Computed values

DD-PBE0 on HSE06 geometries gives a strontium–fluorine defect pair (Sr_Hf–F_O) in ferroelectric orthorhombic hafnium dioxide (charge 0, spin 1/2, on the O site with 3 Hf at a mean 2.10 Å, about C1 symmetry, nucleus: Hf with 7 O at 2.02 to 2.27 Å, 2.08 Å from the atom with the most spin) (remark: this charge is never the stable one; the electron may be partly the host's own; the isotropic part lacks core polarization) an isotropic ¹⁷⁷Hf hyperfine coupling a of -24.8 MHz and an axial ¹⁷⁷Hf hyperfine coupling b (A∥ = a + 2b) of -0.77 MHz.
r²SCAN on HSE06 geometries gives W on Hf's site next to a vacancy of Hf in HfZrO4 (Pc) (polar orthorhombic phase, Hf and Zr in alternate (001) planes, charge -1, spin 1/2, about C1 symmetry, nucleus: Hf with 7 O at 2.02 to 2.26 Å, 2.12 Å from the atom with the most spin) (remark: this charge is never the stable one; the isotropic part lacks core polarization) an isotropic ¹⁷⁷Hf hyperfine coupling a of -21.0 MHz and an axial ¹⁷⁷Hf hyperfine coupling b (A∥ = a + 2b) of 0.82 MHz.